Calculated properties

K4Ni3O6 in C2/m (no spin) was studied in r2SCAN+U, where its calculated density equals 3.38 g/cm^3 and its N(EF) equals 0.901 per eV per atom. Within r2SCAN+rVV10, Y5AgTe4 in I4/m is found to have a calculated density of 6.19 g/cm^3, an E_hull (compound itself excluded from the hull) of 21 meV per atom, an atomisation energy per atom of 4.80 eV atom⁻¹ and a N(EF) of 0.33 per eV per atom. Hf3Ru2 in P4/mmm was studied in r²SCAN, where its calculated density equals 13.70 g/cm^3, its E_hull (compound itself excluded from the hull) equals 24 meV per atom, its atomisation energy per atom equals 7.00 eV atom⁻¹ and its N(EF) equals 0.47 per eV per atom. YMg2O3 in Immm was studied in r²SCAN, where its calculated density equals 4.56 g/cm^3, its E_hull (compound itself excluded from the hull) equals 344 meV per atom, its atomisation energy per atom equals 5.43 eV atom⁻¹ and its N(EF) equals 0.12 per eV per atom. Within r2SCAN+U, SnVO4 in Cmmm is found to have a calculated density of 5.91 g/cm^3 and an E_hull (compound itself excluded from the hull) of 27 meV per atom. Within r²SCAN, Ni5B3 in I4/mcm is found to have a calculated density of 8.02 g/cm^3, an E_hull (compound itself excluded from the hull) of 38 meV per atom, an atomisation energy per atom of 5.48 eV atom⁻¹ and a N(EF) of 0.45 per eV per atom. Sr5Al6 in P-6m2 was studied in r²SCAN, where its calculated density equals 3.13 g/cm^3, its E_hull (compound itself excluded from the hull) equals 20 meV per atom, its atomisation energy per atom equals 3.03 eV atom⁻¹ and its N(EF) equals 0.58 per eV per atom. Cd3Te2S in P3m1 was studied in r²SCAN, where its calculated density equals 5.44 g/cm^3, its E_hull (compound itself excluded from the hull) equals 46 meV per atom and its atomisation energy per atom equals 2.39 eV atom⁻¹. Ag2HgGeSeS3 in Pmn21 was studied in r²SCAN, where its calculated density equals 5.76 g/cm^3, its E_hull (compound itself excluded from the hull) equals 7 meV per atom and its atomisation energy per atom equals 2.95 eV atom⁻¹. U2IrC2 in I4/mmm was studied in r²SCAN, where its calculated density equals 15.04 g/cm^3, its E_hull (compound itself excluded from the hull) equals -32 meV per atom, its atomisation energy per atom equals 7.12 eV atom⁻¹ and its N(EF) equals 0.67 per eV per atom. NpPt4Ag in F-43m was studied in r2SCAN+rVV10, where its calculated density equals 17.65 g/cm^3, its E_hull (compound itself excluded from the hull) equals -47 meV per atom, its atomisation energy per atom equals 6.08 eV atom⁻¹ and its N(EF) equals 0.45 per eV per atom. Within r2SCAN+rVV10, ZrHSe in Cm is found to have a calculated density of 6.38 g/cm^3, an E_hull (compound itself excluded from the hull) of -12 meV per atom, an atomisation energy per atom of 4.85 eV atom⁻¹ and a N(EF) of 0.07 per eV per atom.